DFT results

formula	case	functional	remark	initial-state In 1s binding-energy shift (relative to its element's mean in the defect-free film) [eV]	initial-state In 1s binding-energy shift (relative to the same atom without the defect) [eV]
a-InGaZnO (In:Ga:Zn = 3:2:1)	In atom (with a share of the trapped electrons; neighbours O at 2.16, 2.21 and 2.48 Å; nearest metal In at 2.97 Å; 3.63 Å from the defect) at an O vacancy holding one H (charge -1; as H on metal; the missing O was bonded to 1 In, 2 Ga and 1 Zn; nearest metals Ga at 1.8 Å, Ga at 2.2 Å, In at 2.5 Å, Ga at 3.0 Å and Zn at 3.2 Å)	DFT-r2SCAN	not checked against measurements; a learned potential made the glass; it may ionize in a larger cell; metals trap two of the electrons, and in HSE06 such forms are almost never as stable as charge +1; includes a lasting rearrangement of the glass; without the cell's charged background, about 0.2 eV higher per unit of positive charge; with the core hole its sign may differ	0.52	-0.31
a-InGaZnO (In:Ga:Zn = 5:1:6)	In atom (bonded to 6 O; 3.74 Å from the defect) at an O vacancy holding two H (charge 0; as two H on metals; the missing O was bonded to 1 In and 2 Zn; nearest metals Zn at 1.9 Å, In at 2.1 Å, Zn at 2.1 Å, Zn at 2.8 Å and Zn at 3.0 Å)	DFT-r2SCAN	not checked against measurements; a learned potential made the glass; includes a lasting rearrangement of the glass; with the core hole its sign may differ	-0.34	0.05
amorphous indium-zinc oxide (2:1 In:Zn)	In atom (bonded to 6 O; 3.72 Å from the defect) at interstitial H (charge -1; as H on metal; nearest metals In at 1.9 Å, In at 2.0 Å, Zn at 2.9 Å, In at 3.1 Å and In at 3.1 Å)	DFT-r2SCAN	not checked against measurements; a learned potential made the glass; usually not the lowest form at this charge; without the cell's charged background, about 0.2 eV higher per unit of positive charge; with the core hole its sign may differ	0.05	0.11
amorphous indium-zinc oxide (1:2 In:Zn)	In atom (neighbours O at 2.04, 2.09, 2.09, 2.21 and 2.26 Å; nearest metal Zn at 2.94 Å; 2.78 Å from the defect) at interstitial H (charge +1; as a hydroxyl; nearest metals Zn at 2.3 Å, Zn at 2.4 Å, Zn at 2.5 Å, In at 2.6 Å and Zn at 2.7 Å)	DFT-r2SCAN	not checked against measurements; a learned potential made the glass; includes a lasting rearrangement of the glass; without the cell's charged background, about 0.2 eV higher per unit of positive charge; with the core hole its sign may differ	0.09	0.15
a-InGaZnO (In:Ga:Zn = 4:2:3)	In atom (bonded to 5 O; to 6 O without the defect; 2.45 Å from the defect) at an O vacancy with one H 2.2 Å away (charge -1; as H on metal; the missing O was bonded to 1 In, 1 Ga and 2 Zn; the metals nearest to the vacant site are Zn at 1.4 Å, Ga at 1.5 Å, Zn at 2.0 Å, In at 2.4 Å and Zn at 3.4 Å)	DFT-r2SCAN	not checked against measurements; a learned potential made the glass; it may ionize in a larger cell; metals trap two of the electrons, and in HSE06 such forms are almost never as stable as charge +1; without the cell's charged background, about 0.2 eV higher per unit of positive charge; with the core hole its sign may differ	0.07	0.15
amorphous indium-gallium oxide (1:1 In:Ga)	In atom (bonded to 6 O; 3.16 Å from the defect) at an O vacancy (charge +2; the missing O was bonded to 2 In and 1 Ga; nearest metals In at 1.9 Å, In at 2.3 Å, Ga at 2.6 Å, Ga at 3.1 Å and In at 3.2 Å)	DFT-r2SCAN	not checked against measurements; a learned potential made the glass; without the cell's charged background, about 0.2 eV higher per unit of positive charge; with the core hole its sign may differ	-0.56	-0.03
a-InGaZnO (In:Ga:Zn = 5:1:3)	In atom (bonded to 6 O; 3.63 Å from the defect) at an O vacancy holding one H (charge +1; as H on metal; the missing O was bonded to 3 In and 1 Zn; nearest metals Zn at 1.9 Å, In at 2.1 Å, In at 2.2 Å, In at 2.8 Å and Zn at 3.0 Å)	DFT-r2SCAN	not checked against measurements; a learned potential made the glass; without the cell's charged background, about 0.2 eV higher per unit of positive charge; with the core hole its sign may differ	-0.04	0.00
a-InGaZnO (In:Ga:Zn = 2:3:1)	In atom (bonded to 6 O; 2.61 Å from the defect) at interstitial H (charge -1; as a hydroxyl; nearest metals Ga at 2.5 Å, In at 2.6 Å, In at 2.7 Å, In at 3.0 Å and In at 3.2 Å)	DFT-r2SCAN	not checked against measurements; a learned potential made the glass; it may ionize in a larger cell; metals trap two of the electrons, and in HSE06 such forms are almost never as stable as charge +1; without the cell's charged background, about 0.2 eV higher per unit of positive charge; with the core hole its sign may differ	0.29	0.59
a-In₂O₃	In atom (bonded to 5 O; to 6 O without the defect; 2.89 Å from the defect) at an O vacancy holding two H (charge +2; as one H on metal and a hydroxyl; the missing O was bonded to 3 In; nearest metals In at 2.2 Å, In at 2.3 Å, In at 2.4 Å, In at 3.2 Å and In at 3.2 Å)	DFT-r2SCAN	not checked against measurements; a learned potential made the glass; without the cell's charged background, about 0.2 eV higher per unit of positive charge; with the core hole its sign may differ	0.31	0.47
amorphous In-Ga oxide (In:Ga = 2:1)	In atom (bonded to 5 O; 3.88 Å from the defect) at an O vacancy (charge +2; the missing O was bonded to 2 In and 1 Ga; nearest metals Ga at 2.0 Å, In at 2.0 Å, In at 2.5 Å, In at 3.4 Å and In at 3.4 Å)	DFT-r2SCAN	not checked against measurements; a learned potential made the glass; without the cell's charged background, about 0.2 eV higher per unit of positive charge; with the core hole its sign may differ	0.39	0.06
amorphous indium-zinc oxide (1:3 In:Zn)	In atom (bonded to 5 O; 3.27 Å from the defect) at an O vacancy (charge 0; the missing O was bonded to 1 In and 3 Zn; nearest metals In at 1.7 Å, Zn at 1.8 Å, Zn at 2.1 Å, Zn at 2.5 Å and In at 3.3 Å)	DFT-r2SCAN	not checked against measurements; a learned potential made the glass; it may ionize in a larger cell; with the core hole its sign may differ	0.40	0.26
amorphous InGaZnO₄ with a low mass density of 5.24 g cm⁻³	In atom (with a share of the trapped electrons; neighbours O at 2.10, 2.17, 2.20, 2.24 and 2.32 Å; nearest metal In at 2.86 Å; 1.98 Å from the defect) at an O vacancy with one H 2.6 Å away (charge -1; as H on metal; the missing O was bonded to 2 In and 2 Zn; the metals nearest to the vacant site are In at 1.6 Å, In at 2.0 Å, Zn at 2.2 Å, Zn at 2.3 Å and Ga at 3.4 Å)	DFT-r2SCAN	not checked against measurements; a learned potential made the glass; metals trap two of the electrons, and in HSE06 such forms are almost never as stable as charge +1; without the cell's charged background, about 0.2 eV higher per unit of positive charge; with the core hole its sign may differ	-0.26	0.31
a-InGaZnO (In:Ga:Zn = 3:1:1)	In atom (bonded to 5 O; 2.47 Å from the defect) at an O vacancy (charge +2; the missing O was bonded to 4 In; nearest metals In at 2.2 Å, In at 2.4 Å, In at 2.5 Å, In at 2.8 Å and Zn at 3.3 Å)	DFT-r2SCAN	not checked against measurements; a learned potential made the glass; includes a lasting rearrangement of the glass; without the cell's charged background, about 0.2 eV higher per unit of positive charge; with the core hole its sign may differ	-0.54	-0.11
a-InGaZnO (In:Ga:Zn = 1:2:1)	In atom (bonded to 6 O; 2.74 Å from the defect) at interstitial H (charge -1; as a hydroxyl; nearest metals In at 2.5 Å, Zn at 2.6 Å, In at 2.7 Å, In at 2.7 Å and Zn at 2.8 Å)	DFT-r2SCAN	not checked against measurements; a learned potential made the glass; it may ionize in a larger cell; metals trap two of the electrons, and in HSE06 such forms are almost never as stable as charge +1; includes a lasting rearrangement of the glass; without the cell's charged background, about 0.2 eV higher per unit of positive charge; with the core hole its sign may differ	0.10	0.46
amorphous In-Ga-Zn oxide (In:Ga:Zn = 1:3:2)	In atom (neighbours O at 2.09, 2.12, 2.14 and 2.22 Å; H at 1.79 Å; nearest metal Zn at 3.03 Å; 1.79 Å from the defect) at an O vacancy with one H 2.5 Å away (charge -1; as H on metal; the missing O was bonded to 2 In, 1 Ga and 1 Zn; the metals nearest to the vacant site are In at 1.8 Å, In at 1.9 Å, Ga at 2.3 Å, Zn at 2.5 Å and Zn at 3.7 Å)	DFT-r2SCAN	not checked against measurements; a learned potential made the glass; metals trap two of the electrons, and in HSE06 such forms are almost never as stable as charge +1; without the cell's charged background, about 0.2 eV higher per unit of positive charge; with the core hole its sign may differ	-0.13	-0.53
amorphous indium-zinc oxide (1:5 In:Zn)	In atom (with a share of the trapped electrons; neighbours O at 2.14, 2.17, 2.22 and 2.37 Å; nearest metal Zn at 2.55 Å; 3.0 Å from the defect) at an O vacancy holding one H (charge -1; as H on metal; the missing O was bonded to 4 Zn; nearest metals Zn at 1.9 Å, Zn at 1.9 Å, Zn at 2.0 Å, Zn at 2.5 Å and In at 3.0 Å)	DFT-r2SCAN	not checked against measurements; a learned potential made the glass; it may ionize in a larger cell; metals trap two of the electrons, and in HSE06 such forms are almost never as stable as charge +1; without the cell's charged background, about 0.2 eV higher per unit of positive charge; with the core hole its sign may differ	0.00	-0.31
amorphous indium-zinc oxide (5:1 In:Zn)	In atom (with a share of the trapped electrons; neighbours O at 2.09, 2.12, 2.18 and 2.25 Å; nearest metal In at 2.94 Å; 1.93 Å from the defect) at an O vacancy with one H 2.8 Å away (charge -1; as H on metal; the missing O was bonded to 3 In; the metals nearest to the vacant site are In at 1.5 Å, In at 1.9 Å, In at 2.3 Å, In at 2.8 Å and In at 3.4 Å)	DFT-r2SCAN	not checked against measurements; a learned potential made the glass; metals trap two of the electrons, and in HSE06 such forms are almost never as stable as charge +1; without the cell's charged background, about 0.2 eV higher per unit of positive charge; with the core hole its sign may differ	0.27	0.41
a-InGaZnO (In:Ga:Zn = 10:1:1)	In atom (bonded to 6 O; to 5 O without the defect; 3.76 Å from the defect) at an O vacancy (charge 0; the missing O was bonded to 4 In; nearest metals In at 1.4 Å, In at 2.1 Å, In at 2.2 Å, In at 2.5 Å and In at 3.8 Å)	DFT-r2SCAN	not checked against measurements; a learned potential made the glass; it may ionize in a larger cell; with the core hole its sign may differ	0.27	-0.09
a-InGaZnO (In:Ga:Zn = 2:1:2)	In atom (with a share of the trapped electrons; neighbours O at 2.08, 2.10 and 2.12 Å; nearest metal Zn at 2.56 Å; 5.11 Å from the defect) at interstitial H (charge -1; as a hydroxyl; nearest metals Zn at 2.6 Å, Zn at 2.7 Å, In at 2.7 Å, Ga at 3.0 Å and Zn at 3.2 Å)	DFT-r2SCAN	not checked against measurements; a learned potential made the glass; it may ionize in a larger cell; metals trap two of the electrons, and in HSE06 such forms are almost never as stable as charge +1; includes a lasting rearrangement of the glass; without the cell's charged background, about 0.2 eV higher per unit of positive charge; with the core hole its sign may differ	-0.13	0.42
a-InGaZnO (In:Ga:Zn = 2:1:3)	In atom (bonded to 5 O; to 6 O without the defect; 2.62 Å from the defect) at an O vacancy (charge +2; the missing O was bonded to 1 In, 1 Ga and 2 Zn; nearest metals Zn at 2.2 Å, Ga at 2.3 Å, Zn at 2.4 Å, In at 2.6 Å and Zn at 3.4 Å)	DFT-r2SCAN	not checked against measurements; a learned potential made the glass; without the cell's charged background, about 0.2 eV higher per unit of positive charge; with the core hole its sign may differ	0.40	0.27
a-InGaZnO (In:Ga:Zn = 4:1:1)	In atom (neighbours O at 2.18, 2.19, 2.30, 2.37 and 2.45 Å; H at 1.72 Å; nearest metal Ga at 3.10 Å; 1.72 Å from the defect) at an O vacancy with one H 3.2 Å away (charge -1; as H on metal; the missing O was bonded to 2 In, 1 Ga and 1 Zn; the metals nearest to the vacant site are Ga at 1.5 Å, In at 1.9 Å, In at 2.1 Å, Ga at 3.7 Å and In at 3.8 Å)	DFT-r2SCAN	not checked against measurements; a learned potential made the glass; it may ionize in a larger cell; metals trap two of the electrons, and in HSE06 such forms are almost never as stable as charge +1; includes a lasting rearrangement of the glass; without the cell's charged background, about 0.2 eV higher per unit of positive charge; with the core hole its sign may differ	0.16	-0.27
amorphous indium-gallium oxide (1:2 In:Ga)	In atom (with a share of the trapped electrons; neighbours O at 2.18, 2.21, 2.25 and 2.56 Å; nearest metal In at 3.06 Å; 3.71 Å from the defect) at interstitial H (charge -1; as a hydroxyl; nearest metals Ga at 2.4 Å, In at 2.8 Å, Ga at 2.9 Å, Ga at 3.1 Å and Ga at 3.4 Å)	DFT-r2SCAN	not checked against measurements; a learned potential made the glass; metals trap two of the electrons, and in HSE06 such forms are almost never as stable as charge +1; without the cell's charged background, about 0.2 eV higher per unit of positive charge; with the core hole its sign may differ	0.24	0.06
a-InGaZnO (In:Ga:Zn = 1:1:2)	In atom (bonded to 4 O; to 5 O without the defect; 2.28 Å from the defect) at an O vacancy (charge +2; the missing O was bonded to 2 In and 1 Ga; nearest metals In at 2.3 Å, In at 2.3 Å, Ga at 3.2 Å, Ga at 3.3 Å and Ga at 3.3 Å)	DFT-r2SCAN	not checked against measurements; a learned potential made the glass; includes a lasting rearrangement of the glass; without the cell's charged background, about 0.2 eV higher per unit of positive charge; with the core hole its sign may differ	0.27	0.18
a-InGaZnO (In:Ga:Zn = 2:1:1)	In atom (bonded to 5 O; 3.02 Å from the defect) at an O vacancy holding one H (charge +1; as H on metal; the missing O was bonded to 1 In and 2 Ga; nearest metals Ga at 1.7 Å, Ga at 2.2 Å, In at 2.3 Å, In at 3.0 Å and Zn at 3.4 Å)	DFT-r2SCAN	not checked against measurements; a learned potential made the glass; without the cell's charged background, about 0.2 eV higher per unit of positive charge; with the core hole its sign may differ	0.34	-0.06